Task: estimate the DFT (PBEsol) result for LaAg4Al2 (I4/mmm).
Answer: elastic tensor component C33 192.8 GPa, elastic tensor component C44 32.80 GPa, polycrystalline Poisson's ratio ν (Hill average) 0.337, longitudinal wave speed c_L in a polycrystal 4.308 km s⁻¹, v_t (polycrystal) 2.136 km s⁻¹ and elastic Debye temperature θ_D 268.7 K

Task: estimate the HSE06 hybrid DFT result for potassium scandium tantalum oxide (K3ScTa2O9) (P-3m1).
Answer: elastic tensor component C33 244.0 GPa, elastic tensor component C44 105.3 GPa and polycrystalline Poisson's ratio ν (Hill average) 0.256

Task: estimate the DFT (PBEsol) result for Zr2Si (dizirconium silicide) (P-62m).
Answer: elastic tensor component C33 189.5 GPa, elastic tensor component C44 83.43 GPa, polycrystalline Poisson's ratio ν (Hill average) 0.272, longitudinal wave speed c_L in a polycrystal 6.147 km s⁻¹, v_t (polycrystal) 3.439 km s⁻¹ and elastic Debye temperature θ_D 425.1 K

Q: What does DFT (PBEsol) give for vanadium tantalum niobium carbide (VTa3NbC5) (R3m)?
A: The elastic tensor component C33 is 564.9 GPa, the elastic tensor component C44 is 262.2 GPa and the polycrystalline Poisson's ratio ν (Hill average) is 0.225.

Task: estimate the DFT (PBEsol) result for TaIr2 intermetallic (I4_1/amd).
Answer: elastic tensor component C33 516.9 GPa, elastic tensor component C44 155.4 GPa, polycrystalline Poisson's ratio ν (Hill average) 0.294, longitudinal wave speed c_L in a polycrystal 5.101 km s⁻¹, v_t (polycrystal) 2.755 km s⁻¹ and elastic Debye temperature θ_D 371.0 K

Q: What does DFT (PBEsol) give for I4 K2 Te1 (I4/mmm)?
A: The elastic tensor component C33 is 14.46 GPa, the elastic tensor component C44 is 3.09 GPa, the polycrystalline Poisson's ratio ν (Hill average) is 0.283, the longitudinal wave speed c_L in a polycrystal is 2.005 km s⁻¹, the v_t (polycrystal) is 1.103 km s⁻¹ and the elastic Debye temperature θ_D is 104.5 K.

Task: estimate the DFT (PBEsol) result for S1 Se1 Te2 Zn4 (I-42m).
Answer: elastic tensor component C33 81.46 GPa, elastic tensor component C44 35.78 GPa, polycrystalline Poisson's ratio ν (Hill average) 0.303, longitudinal wave speed c_L in a polycrystal 4.210 km s⁻¹, v_t (polycrystal) 2.240 km s⁻¹ and elastic Debye temperature θ_D 257.5 K

Task: estimate the DFT (PBEsol) result for Sc3Ru2Ir intermetallic (P4/mmm).
Answer: elastic tensor component C33 281.2 GPa, elastic tensor component C44 61.93 GPa, polycrystalline Poisson's ratio ν (Hill average) 0.317, longitudinal wave speed c_L in a polycrystal 5.346 km s⁻¹, v_t (polycrystal) 2.770 km s⁻¹ and elastic Debye temperature θ_D 367.0 K

Q: What does DFT (PBEsol) give for barium yttrium oxide (BaY2O2) (I4/mmm)?
A: The elastic tensor component C33 is 52.22 GPa, the elastic tensor component C44 is 7.45 GPa and the polycrystalline Poisson's ratio ν (Hill average) is 0.275.

Q: What does rVV10 give for NbMo3Se4Te4 (P3m1)?
A: The elastic tensor component C33 is 54.32 GPa, the elastic tensor component C44 is 12.69 GPa and the polycrystalline Poisson's ratio ν (Hill average) is 0.256.

Q: What does DFT (PBEsol) give for magnesium yttrium sulfide (MgY8S4) (I4/m)?
A: The elastic tensor component C33 is 120.1 GPa, the elastic tensor component C44 is 43.23 GPa, the polycrystalline Poisson's ratio ν (Hill average) is 0.266, the longitudinal wave speed c_L in a polycrystal is 4.911 km s⁻¹, the v_t (polycrystal) is 2.772 km s⁻¹ and the elastic Debye temperature θ_D is 314.3 K.

Q: What does DFT (PBEsol) give for iridium nickel boride (Ir3NiB3) (R-3)?
A: The elastic tensor component C33 is 330.0 GPa, the elastic tensor component C44 is 103.8 GPa and the polycrystalline Poisson's ratio ν (Hill average) is 0.365.

Q: What does DFT (PBEsol) give for Ba4CaF10 (I4/m)?
A: The elastic tensor component C33 is 104.8 GPa, the elastic tensor component C44 is 24.14 GPa, the polycrystalline Poisson's ratio ν (Hill average) is 0.322, the longitudinal wave speed c_L in a polycrystal is 4.565 km s⁻¹, the v_t (polycrystal) is 2.338 km s⁻¹ and the elastic Debye temperature θ_D is 297.7 K.

Q: What does DFT (PBEsol) give for Sc4Zr intermetallic (I4/m)?
A: The elastic tensor component C33 is 88.45 GPa, the elastic tensor component C44 is 43.02 GPa, the polycrystalline Poisson's ratio ν (Hill average) is 0.287, the longitudinal wave speed c_L in a polycrystal is 5.143 km s⁻¹, the v_t (polycrystal) is 2.811 km s⁻¹ and the elastic Debye temperature θ_D is 327.9 K.

Q: What does DFT (PBEsol) give for palladium platinum germanide (PdPtGe) (P4/nmm)?
A: The elastic tensor component C33 is 329.6 GPa, the elastic tensor component C44 is 8.39 GPa and the polycrystalline Poisson's ratio ν (Hill average) is 0.421.

Q: What does DFT (PBEsol) give for Ti3MoRh2 intermetallic (P-3m1)?
A: The elastic tensor component C33 is 313.3 GPa, the elastic tensor component C44 is 103.8 GPa, the polycrystalline Poisson's ratio ν (Hill average) is 0.312, the longitudinal wave speed c_L in a polycrystal is 6.229 km s⁻¹, the v_t (polycrystal) is 3.255 km s⁻¹ and the elastic Debye temperature θ_D is 444.0 K.

Q: What does HISS give for RuSn2 intermetallic (I4/mcm)?
A: The elastic tensor component C33 is 252.4 GPa, the elastic tensor component C44 is 78.26 GPa, the polycrystalline Poisson's ratio ν (Hill average) is 0.275, the longitudinal wave speed c_L in a polycrystal is 5.094 km s⁻¹, the v_t (polycrystal) is 2.836 km s⁻¹ and the elastic Debye temperature θ_D is 352.5 K.

Q: What does DFT (PBEsol) give for ScSnO2 (R-3m)?
A: The elastic tensor component C33 is 315.3 GPa, the elastic tensor component C44 is 27.99 GPa, the polycrystalline Poisson's ratio ν (Hill average) is 0.311, the longitudinal wave speed c_L in a polycrystal is 6.000 km s⁻¹, the v_t (polycrystal) is 3.143 km s⁻¹ and the elastic Debye temperature θ_D is 427.3 K.

Q: What does HSE06 hybrid DFT give for LaAu4Ag2 intermetallic (I4/mmm)?
A: The elastic tensor component C33 is 168.1 GPa, the elastic tensor component C44 is 18.86 GPa and the polycrystalline Poisson's ratio ν (Hill average) is 0.382.

Q: What does DFT (PBEsol) give for vanadium zinc nitride (V2ZnN) (P6_3/mmc)?
A: The elastic tensor component C33 is 299.6 GPa, the elastic tensor component C44 is 112.4 GPa, the polycrystalline Poisson's ratio ν (Hill average) is 0.238, the longitudinal wave speed c_L in a polycrystal is 7.163 km s⁻¹, the v_t (polycrystal) is 4.202 km s⁻¹ and the elastic Debye temperature θ_D is 617.3 K.

Task: estimate the DFT (PBEsol) result for strontium palladium copper germanide (SrPdCuGe2) (I-4m2).
Answer: elastic tensor component C33 124.1 GPa, elastic tensor component C44 36.54 GPa, polycrystalline Poisson's ratio ν (Hill average) 0.321, longitudinal wave speed c_L in a polycrystal 4.300 km s⁻¹, v_t (polycrystal) 2.208 km s⁻¹ and elastic Debye temperature θ_D 277.0 K

Task: estimate the HSE06 hybrid DFT result for BaSrRh6Zn4 intermetallic (P6/mmm).
Answer: elastic tensor component C33 219.5 GPa, elastic tensor component C44 55.53 GPa, largest normal-mode wavenumber at the simulation cell's Brillouin-zone center 273.8 cm-1, formation energy referenced to the P6/mmm phases of SrRh3Zn2 and BaRh3Zn2 3.762 meV atom⁻¹, polycrystalline Poisson's ratio ν (Hill average) 0.306 and longitudinal wave speed c_L in a polycrystal 4.650 km s⁻¹

Q: What does DFT (PBEsol) give for hafnium silicide (Hf5Si4) (P6_3/mcm)?
A: The elastic tensor component C33 is 279.4 GPa, the elastic tensor component C44 is 92.62 GPa and the polycrystalline Poisson's ratio ν (Hill average) is 0.230.

Q: What does DFT (PBEsol) give for scandium manganese arsenide (Sc6MnAs2) (P-62m)?
A: The elastic tensor component C33 is 134.3 GPa, the elastic tensor component C44 is 69.21 GPa, the polycrystalline Poisson's ratio ν (Hill average) is 0.251, the longitudinal wave speed c_L in a polycrystal is 5.920 km s⁻¹, the v_t (polycrystal) is 3.415 km s⁻¹ and the elastic Debye temperature θ_D is 422.0 K.